Ir3Pt9Al4 (space group Amm2) by rSCAN → electronic DOS in a window of about ±0.4 eV centered on the Fermi energy 0.603 states/eV per atom
orthorhombic MnAl₆, strained +1.2% in shear between [001] and [100] by PBEsol → electronic DOS in a window of about ±0.4 eV centered on the Fermi energy 0.343 states/eV per atom, E(ε) − E(0) 0.381 meV per atom, tangential stress 0.684 GPa
ZrTiTa2Nb4Ge4 (space group Pmm2), on the lattice of ZrTiTa2V4Ge4 by r2SCAN → electronic DOS in a window of about ±0.4 eV centered on the Fermi energy 0.402 states/eV per atom
W-Rh-Pd compound WRhPd₆ (space group P4/mmm) by LDA → electronic DOS in a window of about ±0.4 eV centered on the Fermi energy 1.121 states/eV per atom
Pd-Ag-Au-In compound PdAg₃Au₃In₅ (space group P3m1) by HSEsol → electronic DOS in a window of about ±0.4 eV centered on the Fermi energy 0.316 states/eV per atom
V2W2S7Te (space group P3m1) by OFR2 → electronic DOS in a window of about ±0.4 eV centered on the Fermi energy 0.231 states/eV per atom, spin polarization around the Fermi energy -37.31 %, largest local magnetic moment (spin contribution) 0.898 Bohr magnetons
ordered Rh₅Sn₀.₅Ge₂.₅ (space group Pm), -3% biaxial strain parallel to (001) by PBEsol → electronic DOS in a window of about ±0.4 eV centered on the Fermi energy 0.537 states/eV per atom, E(ε) − E(0) 22.84 meV per atom, mean in-plane stress (negative in compression) -8.410 GPa
ordered WSe₁.₆Te₀.₄ (space group P3m1) by HSE06 → electronic DOS in a window of about ±0.4 eV centered on the Fermi energy 0.297 states/eV per atom
La-Fe-Al compound LaFe₄Al₈ (space group I4/mmm), biaxially strained by -2.25% in the (001) plane, cell otherwise fixed by TM → electronic DOS in a window of about ±0.4 eV centered on the Fermi energy 0.566 states/eV per atom, spin polarization around the Fermi energy -32.67 %, largest local magnetic moment (spin contribution) 1.498 Bohr magnetons
Sn₂Re₂Se₅Te₃ (space group P3m1) by HSE12s (remark: doubtful: the average over energy may be far from the value at the Fermi level itself, and can even change the other way) → electronic DOS in a window of about ±0.4 eV centered on the Fermi energy 0.325 states/eV per atom
magnesium ferrite (MgFe₂O₄) (space group Fd3̄m) by PBEsol (remark: not the ground state; doubtful) → electronic DOS in a window of about ±0.4 eV centered on the Fermi energy 0.831 states/eV per atom, spin polarization around the Fermi energy -9.94 %
Pt-Fe-Ni compound PtFe₆Ni₇ (space group P4/mmm), at p = 4.5 GPa by PBEsol (remark: doubtful: the average over energy may be far from the value at the Fermi level itself, and can even change the other way) → electronic DOS in a window of about ±0.4 eV centered on the Fermi energy 0.933 states/eV per atom
neptunium silicide NpSi₃ (space group P4/mmm), biaxially strained by +2.4% in the (001) plane, cell otherwise fixed by r2SCAN → electronic DOS in a window of about ±0.4 eV centered on the Fermi energy 0.670 states/eV per atom, largest local magnetic moment (spin contribution) 3.051 Bohr magnetons, E(ε) − E(0) 13.99 meV per atom, mean in-plane stress (negative in compression) 5.487 GPa
iron gallium silicide Fe₃Ga₂Si₄ (space group Cmcm) by HISS → electronic DOS in a window of about ±0.4 eV centered on the Fermi energy 0.120 states/eV per atom
La₈W₂Te₄SeS (space group C2/m) by PBEsol → electronic DOS in a window of about ±0.4 eV centered on the Fermi energy 0.819 states/eV per atom, G_H 27.85 GPa, isotropic Young's modulus in the Voigt–Reuss–Hill (VRH) scheme 72.08 GPa, Poisson's ratio ν_H in the Hill approximation 0.294, longitudinal sound velocity v_l (polycrystalline) 3.635 km/s, transverse elastic wave velocity in the polycrystal 1.962 km/s
calcium chromium arsenide Ca₂CrAs₃ (space group P1̄) by r2SCAN → electronic DOS in a window of about ±0.4 eV centered on the Fermi energy 0.411 states/eV per atom, G_H 18.95 GPa, isotropic Young's modulus in the Voigt–Reuss–Hill (VRH) scheme 49.87 GPa, Poisson's ratio ν_H in the Hill approximation 0.316, longitudinal sound velocity v_l (polycrystalline) 4.061 km/s, transverse elastic wave velocity in the polycrystal 2.106 km/s